Relaxed structures from a DFT study of interstitial H in amorphous In-W oxide (In:W = 5:1)

They can include metastable forms and reference structures, such as a clean host or a free molecule. Learned potentials proposed many of the starting structures, and made any amorphous part.

A periodic cell (HIn50O105W10, charge -1), relaxed in r2SCAN:
166
Lattice="13.1703 0 0 0 13.1703 0 0 0 13.1703" pbc="T T T"
In 7.262 4.973 0.198
O 7.569 0.211 0.298
In 1.087 3.867 0.311
In 2.614 6.868 0.353
O 7.307 10.278 0.525
O 2.611 13.042 0.456
In 3.174 10.843 0.605
In 6.04 8.582 0.712
O 0.813 5.926 0.828
O 11.246 5.955 0.935
O 4.524 7.164 0.935
O 10.128 8.961 0.891
O 5.452 4.347 1.021
In 9.33 6.949 1.103
In 10.612 3.802 1.174
O 2.361 8.786 1.23
In 6.191 11.917 1.305
O 7.129 6.942 1.517
O 2.385 2.942 1.719
O 8.81 4.759 1.743
O 0.343 0.625 1.818
O 12.616 3.66 1.806
O 1.395 10.876 1.761
O 4.959 10.15 1.892
In 5.408 2.355 1.959
O 12.641 8.772 2.094
O 10.4 1.931 2.18
O 7.399 2.278 2.304
O 11.404 11.13 2.306
O 4.779 0.174 2.408
In 2.564 0.833 2.491
In 5.305 5.978 2.5
O 3.243 5.23 2.631
In 12.773 5.938 2.565
W 10.994 9.4 2.651
W 1.407 9.073 2.8
In 8.806 0.904 3.014
O 9.992 7.623 2.952
In 0.075 11.984 2.964
In 12.347 1.958 3.1
O 9.117 10.228 3.106
O 7.291 12.411 3.128
O 1.161 7.357 3.218
O 4.022 2.495 3.519
W 2.457 3.846 3.457
In 8.035 3.852 3.56
O 1.358 2.161 3.916
O 6.089 4.505 3.864
O 0.931 4.695 3.889
O 2.925 9.36 3.865
In 4.985 9.332 4.016
O 5.223 7.277 4.1
O 0.638 10.25 4.116
O 2.063 12.751 4.091
O 12.466 0.159 4.335
O 11.853 5.754 4.394
O 11.279 9.299 4.398
O 9.543 12.655 4.386
In 5.524 12.945 4.373
W 8.351 11.091 4.465
O 6.874 9.994 4.559
In 10.014 6.564 4.687
O 8.525 2.075 4.787
O 11.584 2.773 4.873
O 9.073 4.804 5.047
O 3.1 4.085 5.205
In 2.44 11.021 5.239
O 4.547 11.279 5.192
In 5.081 3.321 5.263
H 13.041 7.917 5.277
In 1.011 0.915 5.624
O 5.736 1.438 5.577
In 12.817 4.279 5.637
O 9.234 10.584 5.893
O 7.078 12.242 5.859
In 11.063 12.957 5.868
In 9.864 3.115 6.134
In 5.191 6.7 6.098
O 9.698 7.806 6.213
O 5.021 8.82 6.381
In 0.988 7.636 6.536
In 7.591 1.081 6.558
In 10.932 9.392 6.559
O 1.116 2.95 6.741
O 11.862 11.207 6.658
O 3.046 6.807 6.841
O 2.005 9.577 6.78
O 1.805 12.373 6.827
O 5.019 4.672 6.869
In 5.945 10.682 6.875
O 12.594 0.643 7
O 7.076 6.445 7.015
O 9.677 0.839 7.135
In 2.508 4.712 7.184
O 0.475 5.637 7.156
O 8.091 3.046 7.339
O 11.475 3.812 7.329
In 0.411 10.758 7.651
In 8.528 7.613 7.883
O 12.628 8.798 7.883
In 6.899 4.58 7.965
In 3.64 8.742 7.962
O 7.463 9.666 7.977
O 3.796 1.352 8.098
In 12.849 2.187 8.244
O 6.416 0.509 8.343
O 9.913 9.339 8.603
O 4.587 10.56 8.607
In 12.04 5.259 8.707
O 10.322 6.645 8.73
In 2.43 12.824 8.794
O 8.723 11.934 8.909
O 5.826 3.065 9.06
In 9.849 0.501 9.187
W 5.169 1.444 9.23
O 2.643 4.62 9.266
O 5.207 7.21 9.331
O 1.215 1.171 9.414
O 2.367 8.092 9.422
O 1.373 11.089 9.438
W 8.383 10.303 9.492
In 11.513 8.243 9.623
O 11.15 1.99 9.685
O 7.564 5.579 9.721
O 13.141 3.594 9.793
O 11.382 12.307 9.891
O 13.008 6.562 10.022
O 7.928 8.025 9.995
O 4.017 12.923 10.203
In 1.966 2.883 10.273
O 10.716 4.518 10.271
In 1.912 6.256 10.299
O 6.94 10.663 10.531
In 9.464 6.11 10.634
W 6.395 6.962 10.58
In 4.866 10.974 10.711
O 4.011 2.366 10.772
In 1.556 9.447 10.779
O 6.155 0.827 10.939
O 12.494 9.727 10.927
O 9.651 10.242 10.937
O 8.838 0.926 11.036
W 11.569 3.082 11.206
W 11.833 11.397 11.334
O 10.892 7.452 11.494
O 5.783 5.5 11.63
O 5.962 8.245 11.785
O 3.209 10.155 11.77
O 1.331 7.604 11.941
O 0.193 12.063 11.933
O 12.35 1.663 12.042
W 7.453 1.333 12.071
O 12.689 4.352 12.132
In 3.953 0.617 12.194
In 4.504 3.895 12.243
O 2.724 5.05 12.182
O 1.85 2.268 12.3
O 7.529 3.089 12.329
O 10.217 3.203 12.398
O 8.433 6.345 12.401
In 12.523 6.512 12.35
O 10.755 11.707 12.723
O 4.931 11.905 12.749
In 9.147 10.336 12.935
In 0.704 0.628 12.967
O 5.215 1.962 13.11

A periodic cell (HIn50O105W10, charge -1), relaxed in HSE06:
166
Lattice="13.1703 0 0 0 13.1703 0 0 0 13.1703" pbc="T T T"
In 7.275 4.971 0.2
O 7.539 0.204 0.271
In 1.081 3.881 0.312
In 2.614 6.892 0.324
O 7.299 10.27 0.52
O 2.617 13.073 0.457
In 3.172 10.86 0.598
In 6.038 8.568 0.712
O 0.833 5.927 0.825
O 11.264 5.952 0.948
O 10.123 8.952 0.916
O 5.476 4.356 1.031
O 4.503 7.173 0.969
In 9.346 6.932 1.131
In 10.613 3.79 1.175
O 2.334 8.799 1.211
In 6.184 11.903 1.306
O 7.134 6.939 1.507
O 2.342 2.964 1.747
O 8.822 4.744 1.746
O 0.345 0.629 1.824
O 12.608 3.657 1.806
O 1.411 10.892 1.762
O 4.953 10.143 1.872
In 5.424 2.362 1.962
O 12.636 8.814 2.1
O 10.402 1.927 2.191
O 7.4 2.26 2.335
O 11.397 11.135 2.322
O 4.788 0.161 2.421
In 2.574 0.835 2.505
In 5.321 5.98 2.506
In 12.789 5.914 2.559
O 3.292 5.2 2.717
W 10.994 9.413 2.662
W 1.405 9.086 2.784
In 8.817 0.908 3.043
O 9.997 7.632 2.968
In 0.075 11.99 2.958
In 12.346 1.959 3.106
O 9.116 10.24 3.111
O 7.297 12.411 3.125
O 1.148 7.38 3.189
O 4.023 2.481 3.501
W 2.46 3.829 3.478
In 8.04 3.85 3.559
O 2.92 9.363 3.845
O 1.356 2.148 3.934
O 6.101 4.49 3.852
O 0.948 4.691 3.896
In 4.973 9.329 4.001
O 5.25 7.285 4.105
O 0.649 10.263 4.098
O 2.053 12.755 4.09
O 12.453 0.155 4.331
O 11.868 5.749 4.38
O 11.271 9.315 4.399
O 9.521 12.653 4.413
In 5.533 12.935 4.376
O 6.855 10.011 4.522
W 8.336 11.09 4.457
In 10.044 6.569 4.69
O 8.544 2.086 4.797
O 11.58 2.782 4.869
O 9.092 4.816 5.018
In 5.087 3.321 5.25
O 3.092 4.014 5.239
In 2.437 11.03 5.225
O 4.538 11.275 5.186
H 13.053 7.941 5.253
O 5.762 1.445 5.545
In 0.992 0.911 5.62
In 12.806 4.277 5.632
O 9.202 10.552 5.871
O 7.063 12.233 5.866
In 11.057 12.96 5.871
In 9.86 3.143 6.125
In 5.214 6.709 6.099
O 9.752 7.779 6.238
O 5.014 8.815 6.386
In 0.977 7.634 6.514
In 7.593 1.088 6.559
In 10.917 9.41 6.568
O 1.083 2.962 6.74
O 11.842 11.22 6.687
O 5.069 4.694 6.82
O 3.028 6.805 6.83
O 1.989 9.582 6.761
O 1.791 12.374 6.824
In 5.938 10.67 6.874
O 12.579 0.664 6.986
O 7.088 6.466 7.04
O 0.454 5.646 7.134
O 9.659 0.808 7.153
In 2.465 4.722 7.169
O 8.095 3.06 7.321
O 11.464 3.823 7.325
In 0.407 10.756 7.64
In 8.548 7.62 7.884
In 3.611 8.758 7.932
O 12.62 8.81 7.879
In 6.913 4.59 7.955
O 7.459 9.668 7.976
O 3.8 1.342 8.097
In 12.843 2.194 8.235
O 6.415 0.556 8.356
O 9.897 9.331 8.614
O 4.572 10.557 8.591
In 12.033 5.257 8.707
O 10.324 6.642 8.749
In 2.418 12.834 8.788
O 5.788 3.091 9.023
O 8.715 11.914 8.967
In 9.861 0.479 9.189
W 5.157 1.475 9.227
O 2.599 4.622 9.244
O 1.224 1.192 9.389
O 5.206 7.148 9.369
O 2.401 8.102 9.433
O 1.37 11.091 9.422
W 8.352 10.284 9.508
In 11.515 8.24 9.612
O 11.149 1.98 9.694
O 7.581 5.553 9.733
O 13.13 3.583 9.789
O 11.375 12.293 9.924
O 13.022 6.561 9.988
O 7.908 8.002 9.983
O 4.009 12.936 10.202
In 1.962 2.888 10.271
O 10.725 4.513 10.278
In 1.913 6.266 10.279
O 6.89 10.636 10.505
In 9.479 6.103 10.643
W 6.409 6.921 10.585
In 4.836 10.995 10.689
O 4.005 2.377 10.764
In 1.568 9.449 10.765
O 6.151 0.883 10.94
O 12.505 9.741 10.925
O 8.847 0.916 11.033
O 9.581 10.18 10.952
W 11.586 3.079 11.195
W 11.864 11.399 11.351
O 10.925 7.439 11.477
O 5.825 5.453 11.64
O 5.984 8.176 11.806
O 3.196 10.181 11.763
O 1.329 7.602 11.919
O 12.377 1.681 12.031
O 0.193 12.097 11.953
W 7.474 1.324 12.058
O 12.705 4.359 12.118
In 3.966 0.623 12.195
O 2.747 5.078 12.172
O 1.842 2.302 12.3
In 4.497 3.906 12.258
In 12.529 6.499 12.348
O 7.557 3.054 12.381
O 10.257 3.196 12.399
O 8.488 6.311 12.426
O 10.758 11.648 12.713
O 4.921 11.914 12.748
In 9.141 10.294 12.945
In 0.719 0.661 12.986
O 5.148 2.002 13.13

A periodic cell (In50O105W10), relaxed in r2SCAN:
165
Lattice="13.1703 0 0 0 13.1703 0 0 0 13.1703" pbc="T T T"
In 7.265 4.979 0.168
O 7.564 0.22 0.289
In 1.052 3.874 0.286
In 2.623 6.83 0.368
O 2.602 13.025 0.445
O 7.335 10.282 0.565
In 3.156 10.816 0.615
In 6.046 8.601 0.724
O 0.808 5.953 0.93
O 4.54 7.174 0.895
O 10.173 8.899 0.903
O 5.447 4.353 0.989
O 11.244 5.962 1.07
In 10.61 3.789 1.175
In 9.292 6.925 1.165
O 2.318 8.684 1.317
In 6.183 11.921 1.289
O 7.121 6.941 1.514
O 12.611 3.497 1.633
O 2.402 2.941 1.664
O 8.801 4.752 1.725
O 0.366 0.578 1.805
O 1.406 10.81 1.792
In 5.399 2.357 1.922
O 4.947 10.155 1.877
O 10.388 1.907 2.131
O 12.642 8.521 2.163
O 7.38 2.309 2.297
O 11.538 10.991 2.285
O 4.784 0.179 2.397
In 2.571 0.829 2.482
O 3.206 5.271 2.534
In 5.292 5.988 2.476
In 12.774 6.19 2.677
W 11.028 9.316 2.694
W 1.464 9.046 2.922
In 8.789 0.934 2.977
In 12.353 1.932 3.039
O 9.948 7.613 3.009
In 0.128 11.968 2.981
O 9.21 10.242 3.103
O 7.307 12.432 3.101
W 2.436 3.878 3.37
O 4.013 2.525 3.473
O 1.215 7.397 3.54
In 8.019 3.877 3.554
O 0.838 4.646 3.692
O 1.384 2.16 3.881
O 6.082 4.549 3.86
O 2.994 9.425 3.888
In 5.038 9.339 4.042
O 5.191 7.278 4.088
O 2.087 12.732 4.096
O 0.648 10.239 4.169
O 12.481 0.163 4.309
O 9.572 12.693 4.328
O 11.332 9.225 4.444
W 8.379 11.138 4.406
In 5.532 12.964 4.363
O 11.918 5.928 4.531
O 6.919 10.031 4.458
O 8.527 2.093 4.768
O 11.589 2.826 4.779
In 10.009 6.588 4.77
O 9.095 4.809 5.029
O 3.073 4.184 5.103
In 5.046 3.334 5.208
O 4.582 11.305 5.229
In 2.487 11.02 5.293
In 1.035 0.931 5.589
O 5.73 1.465 5.554
In 12.867 4.288 5.551
O 7.096 12.279 5.82
In 11.062 13.01 5.837
O 9.202 10.678 5.888
In 9.884 3.12 6.094
In 5.192 6.694 6.082
O 9.576 7.902 6.204
O 5.115 8.857 6.362
In 7.59 1.115 6.54
In 10.832 9.477 6.555
O 1.163 2.963 6.703
O 11.818 11.266 6.657
O 4.99 4.633 6.848
O 2.005 9.532 6.826
O 1.813 12.38 6.827
In 5.998 10.747 6.887
O 12.614 0.683 6.956
O 0.563 5.651 6.981
O 7.051 6.431 7.017
O 3.174 6.813 6.993
O 9.686 0.869 7.126
O 11.521 3.819 7.249
In 2.581 4.699 7.15
O 8.117 3.063 7.33
In 1.096 7.611 7.394
In 0.397 10.824 7.583
O 12.576 8.859 7.748
In 8.473 7.635 7.901
In 6.891 4.569 7.956
In 3.792 8.754 7.993
O 7.483 9.705 8.009
O 3.778 1.35 8.112
In 12.878 2.22 8.208
O 6.391 0.483 8.299
In 12.001 5.283 8.604
O 9.939 9.399 8.621
O 4.633 10.585 8.63
O 10.291 6.688 8.697
In 2.415 12.83 8.809
O 5.846 3.044 9.042
O 8.732 11.974 8.964
In 9.862 0.558 9.188
W 5.175 1.43 9.218
O 2.648 4.633 9.257
O 5.216 7.304 9.345
O 2.308 8.088 9.322
O 1.194 1.183 9.408
O 0.001 6.772 9.435
O 1.342 11.087 9.404
W 8.401 10.339 9.533
In 11.509 8.265 9.571
O 11.205 2.018 9.68
O 0.001 3.666 9.735
O 7.561 5.613 9.702
O 11.355 12.331 9.915
O 7.95 8.049 10.009
O 10.724 4.535 10.142
In 1.988 2.881 10.245
O 4.003 12.922 10.211
In 1.854 6.203 10.335
In 9.48 6.094 10.622
W 6.409 6.994 10.584
O 6.953 10.68 10.565
In 1.536 9.448 10.747
In 4.872 10.985 10.739
O 4.026 2.379 10.76
O 6.168 0.813 10.907
O 12.491 9.731 10.891
O 8.852 0.964 11.043
O 9.665 10.232 10.98
W 11.627 3.176 11.157
W 11.818 11.398 11.333
O 11.041 7.341 11.41
O 5.784 5.524 11.611
O 6.003 8.266 11.802
O 3.19 10.107 11.771
O 1.266 7.554 11.899
O 0.175 12.088 11.915
O 12.761 4.515 12.024
W 7.445 1.341 12.062
O 12.384 1.788 12.05
In 3.934 0.626 12.192
In 4.506 3.903 12.223
O 2.711 5.06 12.189
O 1.866 2.273 12.274
O 7.547 3.095 12.326
O 10.273 3.383 12.332
O 8.475 6.354 12.4
In 12.503 6.584 12.603
O 4.914 11.893 12.742
O 10.771 11.7 12.751
In 0.697 0.651 12.955
In 9.185 10.318 12.997
O 5.243 1.95 13.074

A periodic cell (HIn50O105W10, charge +1), relaxed in r2SCAN:
166
Lattice="13.1703 0 0 0 13.1703 0 0 0 13.1703" pbc="T T T"
In 7.273 4.975 0.127
O 7.668 0.193 0.247
O 4.753 2.12 0.154
In 0.963 3.862 0.271
In 2.592 6.83 0.329
O 2.602 12.997 0.433
O 7.359 10.298 0.554
In 6.046 8.642 0.665
In 3.236 10.904 0.677
O 0.734 5.921 0.777
O 11.143 5.957 0.828
O 4.475 7.307 0.9
O 10.218 8.924 0.906
O 5.464 4.47 0.96
In 10.533 3.772 1.088
In 9.278 6.97 1.063
In 6.242 11.952 1.306
O 7.116 6.994 1.466
O 12.515 3.686 1.746
O 8.77 4.76 1.721
O 0.446 0.644 1.806
O 2.13 2.97 1.806
O 2.058 8.034 1.948
O 4.957 10.173 1.902
O 1.553 10.586 1.898
In 5.411 2.556 2.041
O 10.408 1.883 2.073
O 11.707 10.87 2.241
O 7.401 2.268 2.254
O 4.845 0.193 2.405
In 2.704 0.891 2.378
In 12.602 6.038 2.422
In 5.295 6.057 2.427
O 12.633 8.302 2.391
O 3.239 5.26 2.508
W 11.036 9.278 2.722
In 0.228 11.999 2.905
In 8.823 0.924 2.966
In 12.326 1.974 3.037
O 9.891 7.614 2.963
O 9.264 10.263 3.096
O 7.35 12.424 3.108
W 1.365 8.968 3.272
W 2.331 3.999 3.399
O 3.837 2.495 3.487
In 8.004 3.832 3.542
O 5.977 4.355 3.682
O 0.862 5.017 3.737
In 5.046 9.343 4.049
O 2.986 9.403 4.041
O 5.261 7.27 4.093
O 2.16 12.913 4.063
O 12.481 0.181 4.24
O 1.063 2.507 4.154
H 11.318 4.681 4.194
O 11.559 5.665 4.22
O 0.647 10.469 4.301
O 9.602 12.684 4.311
W 8.405 11.131 4.409
In 5.573 12.975 4.359
O 0.902 7.739 4.521
O 11.298 9.248 4.482
O 6.953 10.014 4.456
O 11.47 3.144 4.62
In 9.74 6.627 4.718
O 8.569 2.092 4.756
O 3.034 4.256 5.114
O 8.942 4.817 5.076
In 4.956 3.318 5.209
O 4.618 11.323 5.22
In 2.532 11.148 5.29
O 5.758 1.492 5.535
In 1.082 0.928 5.573
In 13.096 4.046 5.622
O 7.116 12.275 5.832
In 11.104 12.931 5.797
O 9.254 10.687 5.881
In 9.898 3.139 6.125
In 5.213 6.73 6.105
O 9.592 7.904 6.213
O 5.101 8.866 6.378
In 7.611 1.114 6.54
In 1.117 7.64 6.605
In 10.866 9.468 6.594
O 12.578 0.842 6.805
O 4.994 4.648 6.827
O 2.065 9.585 6.782
O 11.835 11.276 6.815
O 1.799 12.416 6.84
O 1.322 2.943 6.888
O 3.152 6.837 6.914
In 6.019 10.73 6.911
O 9.719 0.845 7.05
O 0.532 5.653 6.982
O 7.093 6.415 6.962
O 11.61 3.754 7.237
In 2.64 4.734 7.223
O 8.15 3.042 7.353
In 0.453 10.732 7.617
O 12.672 8.71 7.653
In 6.911 4.559 7.927
In 8.504 7.593 7.914
In 3.727 8.773 7.998
O 7.519 9.672 7.993
O 3.864 1.303 8.093
In 12.944 2.134 8.281
O 6.494 0.524 8.395
In 12.079 5.229 8.621
O 10.365 6.631 8.648
O 9.995 9.351 8.624
O 4.642 10.591 8.639
In 2.495 12.803 8.817
O 8.786 11.911 8.895
O 5.84 3.073 9.04
In 9.931 0.471 9.075
W 5.208 1.445 9.247
O 2.684 4.651 9.298
O 5.26 7.273 9.286
O 2.396 8.134 9.43
O 1.428 11.071 9.405
O 1.264 1.131 9.467
In 11.586 8.205 9.531
W 8.44 10.299 9.521
O 11.217 1.959 9.633
O 7.591 5.63 9.645
O 0.004 3.598 9.774
O 13.054 6.567 9.913
O 11.425 12.316 9.9
O 7.984 8.054 9.998
O 10.708 4.484 10.154
O 4.079 12.908 10.23
In 1.995 2.897 10.269
In 1.946 6.295 10.305
O 6.999 10.69 10.548
In 9.499 6.102 10.576
W 6.42 6.985 10.559
O 4.037 2.359 10.756
In 1.597 9.489 10.805
O 12.523 9.718 10.832
In 4.919 10.959 10.761
O 8.942 0.926 10.912
O 6.176 0.877 11.047
O 9.708 10.269 10.97
W 11.549 3.082 11.147
W 11.835 11.364 11.321
O 10.912 7.455 11.405
O 5.771 5.52 11.553
O 5.988 8.291 11.741
O 3.247 10.131 11.871
O 0.206 12.017 11.938
W 7.617 1.298 12.013
O 1.324 7.653 11.957
O 12.329 1.699 12.052
O 12.614 4.387 12.068
In 3.991 0.621 12.199
In 4.453 3.928 12.239
O 2.685 5.084 12.16
O 1.816 2.302 12.298
O 10.149 3.199 12.297
O 8.416 6.354 12.325
In 12.508 6.539 12.303
O 7.454 3.029 12.367
O 10.802 11.701 12.748
O 4.984 11.934 12.767
In 0.701 0.628 12.914
In 9.217 10.332 12.99

A periodic cell (HIn50O105W10, charge +1), relaxed in HSE06:
166
Lattice="13.1703 0 0 0 13.1703 0 0 0 13.1703" pbc="T T T"
O 4.747 2.14 0.149
In 7.278 4.976 0.131
O 7.634 0.186 0.226
In 0.951 3.862 0.284
In 2.59 6.85 0.305
O 2.611 13.025 0.429
O 7.351 10.285 0.547
In 6.043 8.625 0.669
In 3.238 10.928 0.668
O 0.753 5.915 0.781
O 11.16 5.955 0.848
O 4.462 7.299 0.922
O 10.208 8.91 0.924
O 5.478 4.472 0.967
In 10.533 3.761 1.098
In 9.288 6.95 1.085
In 6.236 11.933 1.307
O 7.117 6.983 1.461
O 12.509 3.667 1.736
O 8.776 4.742 1.724
O 0.445 0.638 1.81
O 2.116 2.971 1.822
O 2.036 8.066 1.911
O 4.949 10.167 1.873
O 1.56 10.611 1.887
In 5.415 2.564 2.028
O 10.402 1.887 2.103
O 11.708 10.857 2.247
O 7.384 2.251 2.303
O 4.835 0.16 2.417
In 2.712 0.882 2.392
In 12.622 6.043 2.419
In 5.301 6.056 2.437
O 12.623 8.305 2.4
O 3.268 5.229 2.575
W 11.035 9.277 2.728
In 0.213 12.006 2.903
In 8.827 0.93 2.999
In 12.326 1.979 3.048
O 9.873 7.63 2.974
O 9.269 10.284 3.096
O 7.355 12.429 3.102
W 1.378 8.993 3.247
W 2.331 3.978 3.413
O 3.852 2.487 3.467
In 8.002 3.835 3.544
O 5.99 4.364 3.69
O 0.87 4.996 3.729
In 5.042 9.343 4.047
O 2.992 9.429 4.005
O 5.268 7.278 4.098
O 2.143 12.919 4.068
O 12.46 0.182 4.239
O 1.062 2.488 4.162
H 11.345 4.695 4.189
O 11.567 5.676 4.191
O 0.655 10.476 4.277
O 9.578 12.685 4.349
O 6.938 10.034 4.407
W 8.396 11.129 4.4
In 5.582 12.968 4.36
O 0.938 7.762 4.488
O 11.283 9.252 4.477
O 11.485 3.166 4.629
In 9.767 6.635 4.715
O 8.595 2.108 4.77
O 8.956 4.836 5.048
O 3.022 4.191 5.135
In 4.967 3.319 5.197
O 4.611 11.327 5.22
In 2.532 11.161 5.279
O 5.782 1.499 5.506
In 1.06 0.919 5.57
In 13.099 4.034 5.636
O 7.106 12.266 5.838
In 11.094 12.94 5.813
O 9.223 10.638 5.857
In 9.892 3.182 6.119
In 5.222 6.738 6.107
O 9.647 7.865 6.241
O 5.097 8.869 6.38
In 7.617 1.122 6.537
In 1.106 7.639 6.567
In 10.856 9.476 6.602
O 12.568 0.852 6.802
O 5.009 4.665 6.792
O 2.052 9.584 6.76
O 11.834 11.275 6.802
O 1.791 12.413 6.837
O 1.296 2.948 6.897
O 0.535 5.66 6.942
O 3.145 6.844 6.907
In 6.016 10.723 6.917
O 7.087 6.431 6.993
O 9.7 0.819 7.083
O 11.597 3.77 7.24
In 2.624 4.746 7.211
O 8.142 3.063 7.326
O 12.675 8.718 7.637
In 0.451 10.726 7.602
In 6.908 4.568 7.926
In 8.518 7.596 7.916
In 3.703 8.79 7.973
O 7.525 9.674 7.993
O 3.858 1.295 8.096
In 12.935 2.135 8.28
O 6.483 0.567 8.397
In 12.071 5.228 8.625
O 9.99 9.344 8.632
O 4.637 10.585 8.628
O 10.364 6.627 8.668
In 2.476 12.816 8.815
O 5.799 3.092 9.009
O 8.774 11.895 8.954
In 9.922 0.462 9.098
W 5.194 1.468 9.241
O 2.643 4.654 9.278
O 5.263 7.222 9.326
O 1.426 11.068 9.384
O 1.265 1.15 9.452
O 2.443 8.146 9.455
In 11.59 8.2 9.522
W 8.417 10.28 9.536
O 11.218 1.95 9.65
O 7.607 5.604 9.659
O 13.164 3.588 9.77
O 13.074 6.579 9.852
O 11.4 12.301 9.929
O 7.973 8.031 9.986
O 10.719 4.481 10.162
O 4.066 12.923 10.227
In 1.988 2.904 10.269
In 1.947 6.306 10.286
O 6.96 10.653 10.528
In 9.513 6.092 10.585
W 6.436 6.947 10.565
In 4.895 10.986 10.743
O 4.028 2.372 10.755
In 1.606 9.491 10.793
O 12.529 9.73 10.831
O 8.935 0.932 10.925
O 6.171 0.924 11.031
O 9.661 10.22 10.983
W 11.572 3.086 11.142
W 11.844 11.361 11.335
O 10.951 7.431 11.389
O 5.811 5.473 11.562
O 6.018 8.22 11.768
O 1.314 7.648 11.94
O 3.233 10.163 11.864
O 0.185 12.053 11.946
W 7.609 1.296 12.013
O 12.354 1.721 12.05
O 12.642 4.401 12.051
O 2.713 5.12 12.143
In 4.008 0.633 12.2
In 4.449 3.942 12.243
O 1.807 2.33 12.299
O 10.197 3.21 12.303
O 8.463 6.323 12.347
In 12.515 6.528 12.317
O 7.498 3.006 12.418
O 10.796 11.649 12.745
O 4.981 11.949 12.759
In 0.711 0.651 12.929
In 9.208 10.292 12.995

A periodic cell (HIn50O105W10, charge +1), relaxed in r2SCAN:
166
Lattice="13.1703 0 0 0 13.1703 0 0 0 13.1703" pbc="T T T"
In 1.166 3.879 0.147
In 7.255 4.994 0.178
O 7.575 0.261 0.294
In 2.604 6.785 0.345
O 2.599 13.043 0.485
O 7.349 10.285 0.555
In 6.042 8.618 0.685
In 3.235 10.935 0.672
O 0.746 5.895 0.91
O 4.509 7.229 0.876
O 5.43 4.392 0.986
O 11.236 5.876 1.049
O 10.186 8.892 0.969
In 10.537 3.783 1.171
In 9.309 6.917 1.179
In 6.225 11.948 1.279
O 7.121 6.974 1.51
O 2.363 2.961 1.635
O 12.633 3.341 1.599
O 0.347 0.536 1.802
O 8.765 4.762 1.764
O 2.136 8.22 1.769
In 5.385 2.398 1.917
O 4.957 10.177 1.889
O 1.566 10.654 1.902
O 10.367 1.89 2.095
O 7.36 2.339 2.307
H 13.012 3.912 2.303
O 11.647 10.935 2.253
O 4.799 0.215 2.394
O 12.689 8.486 2.374
In 2.58 0.889 2.48
O 3.175 5.298 2.508
In 5.28 6.033 2.456
In 12.67 6.364 2.663
W 10.982 9.354 2.77
In 8.749 0.947 2.971
O 10.067 7.546 3.031
In 0.221 11.931 2.952
In 12.244 1.746 3.084
O 9.244 10.253 3.137
O 7.314 12.433 3.104
W 1.431 9.001 3.192
W 2.383 3.918 3.333
O 3.952 2.56 3.453
O 0.719 4.683 3.479
In 7.976 3.893 3.598
O 1.301 2.218 3.864
O 6.029 4.559 3.852
O 3.016 9.449 4.017
O 5.191 7.306 4.077
In 5.063 9.366 4.059
O 2.137 12.812 4.101
O 12.484 0.054 4.325
O 1.066 7.596 4.323
O 0.647 10.367 4.302
O 9.587 12.71 4.306
In 5.541 12.992 4.354
O 11.308 9.305 4.514
O 6.963 10.024 4.466
W 8.383 11.171 4.455
O 11.94 5.956 4.566
O 11.563 2.876 4.701
O 8.521 2.093 4.765
In 10.008 6.566 4.831
O 2.974 4.25 5.054
O 9.088 4.795 5.061
In 4.976 3.354 5.199
O 4.629 11.338 5.249
In 2.539 11.127 5.327
O 5.722 1.5 5.537
In 12.864 4.277 5.54
In 1.032 0.953 5.585
O 7.117 12.283 5.813
O 9.252 10.733 5.911
In 11.058 12.915 5.873
In 9.894 3.091 6.102
In 5.191 6.721 6.072
O 9.516 7.938 6.188
O 5.097 8.87 6.387
In 7.577 1.128 6.546
In 1.071 7.638 6.465
In 10.829 9.454 6.631
O 1.164 2.995 6.694
O 4.932 4.651 6.83
O 2.031 9.552 6.758
O 1.763 12.391 6.844
O 12.567 0.765 6.876
O 3.117 6.844 6.864
In 5.989 10.749 6.944
O 11.795 11.254 6.86
O 0.525 5.688 6.994
O 7.048 6.41 6.986
O 9.678 0.847 7.111
O 11.528 3.825 7.242
In 2.56 4.743 7.159
O 8.12 3.056 7.332
O 12.648 8.684 7.613
In 0.425 10.704 7.616
In 6.879 4.563 7.934
In 8.471 7.597 7.91
In 3.695 8.749 7.979
O 7.513 9.692 7.999
O 3.78 1.313 8.091
In 12.867 2.213 8.206
O 6.389 0.444 8.294
In 12.045 5.276 8.624
O 4.603 10.581 8.641
O 10.316 6.658 8.682
O 9.976 9.359 8.656
In 2.414 12.804 8.812
O 5.844 3.021 8.983
O 8.752 11.938 8.954
In 9.857 0.523 9.172
W 5.172 1.412 9.198
O 2.645 4.65 9.246
O 5.239 7.26 9.29
O 1.196 1.171 9.369
O 1.392 11.044 9.408
O 2.44 8.132 9.479
W 8.411 10.311 9.543
In 11.57 8.208 9.565
O 11.172 2.012 9.657
O 13.167 3.622 9.746
O 7.577 5.624 9.672
O 13.041 6.619 9.849
O 7.962 8.051 10.01
O 11.364 12.349 9.959
In 1.998 2.872 10.193
O 10.745 4.542 10.209
O 3.997 12.923 10.224
In 1.896 6.285 10.258
In 9.484 6.117 10.626
W 6.404 6.992 10.555
O 6.954 10.673 10.552
O 4.037 2.395 10.713
In 1.577 9.462 10.82
O 12.508 9.719 10.838
In 4.868 10.982 10.753
O 6.167 0.836 10.907
O 8.856 0.966 11.025
O 9.676 10.244 10.989
W 11.593 3.118 11.155
W 11.824 11.366 11.34
O 10.956 7.419 11.475
O 5.793 5.527 11.59
O 5.979 8.274 11.758
O 3.208 10.143 11.88
O 0.2 12.019 11.938
W 7.458 1.354 12.043
O 12.379 1.722 12.027
O 1.312 7.572 11.961
O 12.732 4.409 12.073
In 3.905 0.662 12.181
O 1.896 2.188 12.223
In 4.546 3.902 12.178
O 2.725 5.021 12.173
O 7.521 3.111 12.309
O 10.252 3.276 12.359
O 8.492 6.331 12.423
In 12.516 6.514 12.441
O 4.943 11.955 12.749
O 10.8 11.653 12.778
In 0.683 0.613 12.942
In 9.21 10.274 13.002
O 5.194 1.99 13.075
